MEAM (force field) run on Pt7Ni2 (P-31m) finished: bulk modulus B0 = 266 GPa
PET-OMAD-S (machine-learned potential) run on tetragonal BaMg2Ag4 (I4/mmm, tetragonal) finished: bulk modulus B0 = 52 GPa
HSE06 run on tetragonal Lu3RhNi2 (P4/mmm, tetragonal) finished: bulk modulus B0 = 105 GPa
PBEsol run on cubic Ac4Se3SCl4 (P-43m, cubic) finished: bulk modulus B0 = 56 GPa
SevenNet-0 (machine-learned potential) run on tetragonal WRu2Ni (I4/mmm, tetragonal) finished: bulk modulus B0 = 286 GPa
PET-OMAD-S (machine-learned potential) run on tetragonal ordered MoGe0.5Si1.5 (P4/mmm, tetragonal) finished: bulk modulus B0 = 195 GPa
PBEsol run on B5As2Sb3 (Imm2) finished: bulk modulus B0 = 116 GPa
PET-OMAD-S (machine-learned potential) run on orthorhombic In4AlAs2Bi3 (Imm2, orthorhombic) finished: bulk modulus B0 = 43 GPa
PET-MAD-S 1.6 (machine-learned potential) run on orthorhombic CdZn3SeS3 (Amm2, orthorhombic) finished: bulk modulus B0 = 66 GPa
PBEsol run on NaCa2InBr6 (R3) finished: bulk modulus B0 = 22 GPa
B3LYP run on CdAl2O4 (P-42m) finished: bulk modulus B0 = 111 GPa
HSE06 run on cubic PtZnIn (F-43m, cubic) finished: bulk modulus B0 = 104 GPa
PBEsol run on hexagonal SrAgP (P-6m2, hexagonal) finished: bulk modulus B0 = 64 GPa
PET-OMAD-S (machine-learned potential) run on cubic Au3PS4 (P-43m, cubic) finished: bulk modulus B0 = 81 GPa
LDA run on SnHg3Se2Te2 (Fmm2) finished: bulk modulus B0 = 58 GPa
PET-MAD-S 1.6 (machine-learned potential) run on orthorhombic HfNb2TaC4 (Pmmm, orthorhombic) finished: bulk modulus B0 = 257 GPa
PBEsol run on tetragonal Ti2CuPd5 (I4/mmm, tetragonal) finished: bulk modulus B0 = 197 GPa
PBEsol run on cubic Ra2CdSeO6 (Fm-3m, cubic) finished: bulk modulus B0 = 119 GPa
PET-OMAD-S+D3(BJ) (machine-learned potential) run on BiSb3Se4Te2 (Cm) finished: bulk modulus B0 = 49 GPa
SOGGA run on rhombohedral MgHg3SeTe3 (R3m, rhombohedral) finished: bulk modulus B0 = 43 GPa
HISS run on rhombohedral CdZn4S3Te2 (R3m, rhombohedral) finished: bulk modulus B0 = 63 GPa
PBEsol run on cubic ordered Na2Se0.75S0.25 (Pm-3m, cubic) finished: bulk modulus B0 = 27 GPa
PBEsol run on CaIn2PbI5Br (P1) finished: bulk modulus B0 = 18 GPa
MACE-MPA-0 (machine-learned potential) run on hexagonal BaAu3Ga2 (P6/mmm, hexagonal) finished: bulk modulus B0 = 65 GPa
r2SCAN run on tetragonal Sr4Mn4Sn3Ge (I4mm, tetragonal) (remark: not the ground state; doubtful) finished: bulk modulus B0 = 42 GPa
PBEsol run on Zr2N2O (I4/mmm) finished: bulk modulus B0 = 157 GPa
rVV10 run on trigonal ZrSn2Se6 (P-3m1, trigonal) finished: bulk modulus B0 = 34 GPa
PBEsol run on rutile TiO2 finished: bulk modulus B0 = 227 GPa [expt.: bulk modulus = 206 GPa (rutile)]
EAM (force field) run on tetragonal Ta4FeCo (I422, tetragonal) finished: bulk modulus B0 = 156 GPa
MACE-MPA-0 (machine-learned potential) run on orthorhombic VNiIrPt (Pmmm, orthorhombic) finished: bulk modulus B0 = 270 GPa
PBEsol run on CsKBi2O4 (C2) finished: bulk modulus B0 = 22 GPa
PBEsol run on cubic MgHf3C4 (Pm-3m, cubic) finished: bulk modulus B0 = 208 GPa